formula & space group & case & theory & N(E) within ~0.4 eV of E$_F$ [states/eV per atom] \\
\hline
C1 N4 Nb3 Ti2 & P$\bar{6}$m2 & neutral point defect V$_{\mathrm{Ti}}$, periodic cell with 40 atoms & LDA & 0.368 \\